Compound & Symmetry & System & Theory & Density of states within about 0.4 eV of the Fermi level [states/eV per atom] \\
\hline
Hf2Si & I4/mcm & Mg substituting for Si, 1 in 8 & DFT-r2SCAN & 0.515 \\
Ni2AuInSb & P3m1 & neutral V_Sb center, 45-atom cell & OFR2 & 0.508 \\
Ta2NbMo5 & I4/mmm & - & DFT-PBEsol & 0.559 \\
Ag5InSn & P4/mmm & - & optB88-vdW & 0.366 \\
Ti2Co & I4/mcm & - & MS-PBEl & 1.204 \\
VAl12 & Im-3 & Ge_Al center, 1 in 24 & r2SCAN+SOC & 0.455 \\
Zr2AuAg & I4/mmm & Cd substituting for Ag, 1 in 8 & DFT-PBEsol & 0.916 \\
Pd3Sn2S2 & I213 & neutral Sn_i center, 28-atom cell & r2SCAN+D3(BJ) & 0.342 \\